GGA-PBEsol run on HfS2, Te_S in a sheet, 1 in 24 finished: EA = 5.2 eV
GGA-PBEsol run on Bi2Se2Te(100) (Immm, orthorhombic), 8.5 Å film finished: EA = 4.3 eV
LDA run on polar orthorhombic ZrO2(110), 10.9 Å film finished: EA = 2.6 eV; vs measured: ZrO2 (phase not stated): electron affinity = 2.5 eV
r²SCAN run on CaHI, sheet finished: EA = 2.5 eV
r²SCAN+D4 run on Ga4BP4Sb(11-20) (R3m, rhombohedral), 3.8 Å film finished: EA = 3.9 eV
HISS run on Hf2ZrS4Se2, nanosheet finished: EA = 4.9 eV
r²SCAN run on ScIn2N3(11-20) (P3m1, trigonal), 7.0 Å film finished: EA = 3.6 eV
HSE12 run on M-type GdTaO4(010), 11.0 Å film finished: EA = 2.5 eV
HISS run on TlHBr2(100) (I4/mcm, tetragonal), 7.3 Å film finished: EA = 2.8 eV
rVV10 run on MgMn2Cl6 (C2/m), sheet, 2 layers (remark: not the ground state) finished: EA = 4.8 eV
GGA-PBEsol run on LaO3 (Cmcm), (001) surface, 8.3 Å film finished: EA = 3.7 eV
HISS run on Mg3ZnO4 (Imm2), (100) surface, 5.2 Å film finished: EA = 2.0 eV